As3 Ga2 In1 [Pmm2], neutral antisite arsenic on the indium sublattice (As_In), 24-site supercell | GGA-PBEsol | computed energy gap between occupied and unoccupied states: 0.000 eV
Ga1 Ge1 Se1 [R-3m], neutral vacant gallium site (Va_Ga), 24-site supercell | rVV10 | computed energy gap between occupied and unoccupied states: 0.000 eV
Be1 Cu2 Ge1 Te4 [I-4], neutral fluorine interstitial (F_i), 40-site supercell | r²SCAN+SOC | computed energy gap between occupied and unoccupied states: 0.000 eV
Al5 Ga3 N4 P4 [Pm], neutral vacant phosphorus site (Va_P) (site 1 of 4), 32-site supercell | GGA-PBEsol | computed energy gap between occupied and unoccupied states: 0.000 eV
Cd1 Cs1 K1 Sn1 [Amm2], neutral antisite cadmium on the tin sublattice (Cd_Sn) (site 2 of 2), 32-site supercell | PBEsol+D3 | computed energy gap between occupied and unoccupied states: 0.000 eV
MgCu2SiS4 [Pmn21], Sb substituting for Mg, 1 in 4 | DFT-LDA | computed energy gap between occupied and unoccupied states: 0.222 eV
Cd3 S2 Te1 [P6_3mc], substitutional indium impurity at the cadmium site (In_Cd) (next to 1 S and 3 Te), 1 in every 18 substituted | vdW-DF-cx | computed energy gap between occupied and unoccupied states: 0.000 eV
rubidium hexatitanate [C2/m], neutral vacant titanium site (Va_Ti) (site 1 of 3), 42-site supercell | r2SCAN meta-GGA | computed energy gap between occupied and unoccupied states: 1.364 eV